Simulation summary

SevenNet-0 (machine-learned potential) predicts that HfZrSO3 (Amm2) (remark: doubtful: the cell and its end members may not have kept one structure) has a mixing enthalpy with respect to Cmmm HfZrO4 and Cmmm HfZrS4 of 89.29 meV atom⁻¹.